First-principles data

At the RPBE on rescaled r2SCAN geometries level, a free-standing 0.69 nm thick (100) film of NbAs (space group I41md) (4 atomic layers, with 2.4 Cl atoms/nm² adsorbed in an ordered layer on the top face) (remark: not checked against measurements) shows an adsorption energy per Cl atom (against ½ Cl2, negative if bound, without zero-point energy) of -3.39 eV.

According to RPBE on rescaled r2SCAN geometries, a free-standing 0.62 nm thick (110) film of CoSi (space group P213) (12 atomic layers, both faces Si-terminated and cut 0.58 Å above the next Co/Si layer, with 3.7 Cl atoms/nm² adsorbed in an ordered layer on the top face) (remark: not checked against measurements) has an adsorption energy per Cl atom (against ½ Cl2, negative if bound, without zero-point energy) of -1.71 eV.